Simulation summary

rutile-type MgF₂(001), 9.3-Å-thick slab by PBE -> mean distance to the nearest neighbour 1.940 Å, distance between the film's outermost nuclei 7.806 Å, shortest distance between two atoms 1.892 Å
Ga6Te2SeS3, sheet by PBE (remark: doubtful) -> ionization energy 5.8 eV
orthorhombic NbTiS₄ (space group Pmn2₁) by PBEsol -> volume 18 Å³/atom
orthorhombic BaCl₂(010), 9.3-Å-thick slab by PBEsol -> ionization energy 6.7 eV
monoclinic Ti₆CP₅ (space group P2/m) by PBEsol -> lattice constant a 5.988 Å, lattice constant b 3.382 Å, lattice constant c 8.368 Å, β of the conventional cell 90.53 °
CrCoCu (space group Imm2), (100) surface, 6.2 Å film by MACE-MPA-0 (machine-learned potential) -> surface energy 2.1 J/m2
orthorhombic Ga₅As₄Sb(100) (space group Imm2), 8.2-Å-thick slab by PET-OMAD-S (machine-learned potential) -> surface energy 0.6 J/m2
ZrTa5C6 (space group P-3m1), B substituting for C (site 3 of 3), 16.7% B by PBEsol -> lattice constant a 3.180 Å, lattice constant c 15.59 Å, mean distance from the doped site to its 6 nearest neighbours 2.265 Å, change in volume per atom 1.383 %
trigonal BeCd₂Te₃ (space group P3m1) by PW91 -> calculated widest gap near the Fermi level 1.320 eV, calculated gap between filled and empty levels 1.320 eV
orthorhombic WMo₂(001) (space group Cmcm), 8.9-Å-thick slab by PET-OMAD-S (machine-learned potential) -> surface energy 3.2 J/m2
orthorhombic Hf₃ZrO₈ (space group Amm2), neutral vacancy on the hafnium sublattice (V_{Hf}) (site 2 of 2), 24 atoms per supercell by PBE -> mean outward shift of the defect site's first shell of neighbours 0.261 Å, largest shift of a host atom 0.283 Å
gamma-CuBr (space group F4̄3m), nickel-for-copper substitution (Ni_{Cu}), 1 in every 16 substituted by PBEsol -> lattice constant a 5.601 Å, mean distance from the doped site to its 4 nearest neighbours 2.382 Å, change in volume per atom -0.425 %
trigonal HfNb₂CN₂ (space group P3̄m1) by MACE-MPA-0 (machine-learned potential) (remark: without LO-TO splitting) -> top optical phonon 515 cm-1
PdNiGe2 (space group Pmn21) by PET-OMat-S (machine-learned potential) (remark: without LO-TO splitting) -> top optical phonon 254 cm-1
monoclinic Ta₃Ge₅Si(001) (space group C2), 20.3-Å-thick slab by PET-OMAD-S (machine-learned potential) -> surface energy 1.7 J/m2
tetragonal ZnSnSb₂(001) (space group P4̄m2), 14.1-Å-thick slab by PBEsol (remark: doubtful) -> density of states within about 0.2 eV of the Fermi level 0.302 states/eV per atom
InNbO4 (space group P2/c), (001) surface, 7.8 Å film by HSE06@PBE -> ionization energy 7.8 eV
ZrTi3O8 (space group P2/m), F substituting for O (site 1 of 4), 1 in 16 by PBE -> calculated widest gap near the Fermi level 2.178 eV, calculated gap between filled and empty levels 0.000 eV
rock-salt ScP(001) (space group Fm3̄m), 8.0-Å-thick slab by LDA -> density of states within about 0.2 eV of the Fermi level 0.148 states/eV per atom
lautite (CuAsS), (100) face, 22.5-Å-thick slab by BLYP (remark: doubtful: it includes the strain energy of another functional's geometry) -> surface energy 0.2 J/m2
monoclinic CsReN₂F₂ (space group C2/c) by PBE0@PBE -> calculated band gap 2.7 eV
rhombohedral LaCrO₃, neutral interstitial lithium (Liᵢ), 30 atoms per supercell by PBE (remark: doubtful) -> net spin moment of the cell 0.098 μB, largest spin moment on one atom 2.720 μB
trigonal SnSi₂CGe₂ (space group P3m1) by PET-MAD-S 1.6 (machine-learned potential) (remark: without LO-TO splitting) -> top optical phonon 742 cm-1
tetragonal CdTeMoO₆ (space group P4̄2₁m), two-dimensional (2D) nanosheet, 2 ML by PBE0@PBE -> electron affinity 4.1 eV